When polar orthorhombic Hf0.5Zr0.5O2 (space group Pca2_1) with 3.12% of the cations replaced by Ba and 6.25% by Ta (stress-free, one quasi-random Zr15Hf14Ta2BaO64 cell, single domain, axis 1 the long one and 3 along the polarization as counted from fluorite) is calculated with HSE06 (remark: not checked against measurements), the C11 is 325 GPa, the C22 is 387 GPa, the C33 is 373 GPa, the C23 is 128 GPa, the C13 is 92 GPa and the C12 is 128 GPa. When the polar Pca2₁ phase of ZrO2 with 6.25 cat.% Sn ((001) film at -2% biaxial strain, one quasi-random Zr30Sn2O64 cell, single domain, axis 1 the long one and 3 along the polarization as counted from fluorite) is calculated with r2SCAN+rVV10 (remark: not checked against measurements), the C11 is 435 GPa, the C22 is 390 GPa, the C33 is 401 GPa, the C23 is 145 GPa, the C13 is 130 GPa and the C12 is 192 GPa. When polar orthorhombic (Pca21) Hf0.5Zr0.5O2 with Al on 3.12% of the cation sites, Gd on 3.12% of the cation sites and compensating vacancies on 1.56% of the O sites (stress-free, one quasi-random Hf15Zr15AlGdO63 cell, single domain, axis 1 the long one and 3 along the polarization as counted from fluorite) is calculated with r2SCAN+rVV10 (remark: not checked against measurements), the C11 is 348 GPa, the C22 is 387 GPa, the C33 is 385 GPa, the C23 is 129 GPa, the C13 is 106 GPa and the C12 is 138 GPa. When Pca21-phase Hf0.5Zr0.5O2 doped with 6.25% La and 6.25% Y (cation-site basis) and containing 3.12% compensating O vacancies (O-site basis) (stress-free, one quasi-random Hf14Zr14La2Y2O62 cell, single domain, axis 1 the long one and 3 along the polarization as counted from fluorite) is calculated with r²SCAN (remark: not checked against measurements), the C11 is 313 GPa, the C22 is 362 GPa, the C33 is 369 GPa, the C23 is 130 GPa, the C13 is 110 GPa and the C12 is 130 GPa.